| Crystal | Space group | Method | Magnetization M [μB per atom] |
|---|---|---|---|
| Cu₂HgSnTe₃S | #8 | r2SCAN meta-GGA | 0.00 |
| BeGa₂SiN₄ | #121 | r2SCAN meta-GGA | 0.00 |